DFT results

ordered Mg<sub>0.2</sub>Cd<sub>0.8</sub>Se (I-4), Sb at the Se position (next to 4 Cd), 1/15 substitution; r²SCAN; net spin moment of the cell 1 μB; largest spin moment on one atom 0.317 μB